Compound & Symmetry & Functional & Volume [A^3/atom] \\
\hline
Cs$_3$KPd$_2$H$_4$ & Amm2 & DFT (r2SCAN) & 25.6 \\